{"formula": "m-HfO₂", "case": "O-site Br (BrO), O site with 3 Hf ligands, mean bond length 2.08 Å, net spin moment 0 μB when the charge is +1 and 1 μB when it is 0", "xc": "HSE", "remark": "the host also self-traps holes; such values missed their lab check", "luminescence band width at 0 K for capture of a hole by the defect with charge 0 [eV]": 0.51}